Calculated properties

trigonal ZrNb3Al2C2 (P3m1, trigonal), at 3 GPa by r2SCAN → volume 14.9 Å^3/atom
monoclinic Al3B5N8 (Cm, monoclinic), under uniaxial strain of +2% in the [100] direction, other dimensions fixed by optB88-vdW → average electron effective mass 0.42 m₀
rutile TiO2 by PBEsol (remark: doubtful) → average electron effective mass 0.82 m₀; vs experimental value: TiO2 (anatase, I41/amd): electron mass 1 m_e (smallest effective mass, slightly oxygen-deficient)
rhombohedral Ge7Si3 (R3m, rhombohedral), (0001) plane strained biaxially by -3% by PBE (remark: doubtful: the gap is so narrow that the bands may be crossed or inverted) → theoretical energy band gap 0.13 eV
rhombohedral Tl2ClI (R-3m, rhombohedral), at the lattice parameters of K2ClI by RPBE → theoretical energy band gap 2.58 eV
Re2VS4Se2, sheet, +4% biaxial strain in its plane by rev-vdW-DF2 (remark: doubtful) → electron work function 4.41 eV
tetragonal Sr2TiNbO6 (P4/mmm, tetragonal) by r2SCAN → density of states N(E) averaged over approximately EF ± 0.2 eV 0.218 states/eV per atom
zincblende CuCl, initial structure: zinc blende by r2SCAN → theoretical direct gap Eg,dir 1.133 eV; vs experimental value: band gap 3.4 eV